First-principles data

Crystal & Case & Theory & Remark & Activation barrier (from the start of the path) [eV] & Transition-state energy (relative to the separated reactants) [eV] \\
\hline
low-cristobalite SiO2(101) carrying 4.9 single (Q³) SiOH groups per 100 Å² & reaction O-H* + BCl3 + NH3 → O-BCl2* + NH3·HCl (first ligand exchange), 1.63 nm² cell & HSE06-D3(BJ)//r²SCAN+rVV10 & r2SCAN+rVV10 missed its lab check on barriers; a higher saddle may lie on the way; the saddle covers only a later part of the step & 0.23 & -2.34 \\